Simulation summary

Formula & Symmetry & Case & Method & Remark & Substitution energy [eV] \\
\hline
HfCrN & P4/nmm, No. 129 & $\mathrm{Ni_{Cr}}$ center, on 1 of 8 sublattice sites & r2SCAN meta-GGA & doubtful: the cells may be in different spin or electronic states, so their differences needn't come from the stated change & -1.42 \\
ordered Hf$_{0.5}$Zr$_{0.5}$Ge & Pmc2$_1$, No. 26 & $\mathrm{Pb_{Ge}}$ center (next to 2 Ge, 4 Hf and 3 Zr), on 1 of 16 sublattice sites & optB88-vdW & doubtful: it includes the strain energy of another functional's geometry & 2.22 \\